Simulation summary

Within rev-vdW-DF2, SiH3N(CH3)2 adsorbate on delta-Ni2Si(100) indexed with b < a < c, Ni termination, precovered with CH2CHCH2 at 2.9 nm⁻² (supercell area of 1.05 nm²) (remark: the layer rearranges into a higher form than its reference, and a lower one may exist; it may split as it lands) is found to have a d(Si_ads–Ni_surf), shortest of 2.28 Å, a d(H_ads–Ni_surf), shortest of 1.56 Å, a r(C–N) within the adsorbate of 1.46 Å, a r(N–Si) within the adsorbate of 1.75 Å and a d_max(Si-H) within the adsorbate of 1.76 Å.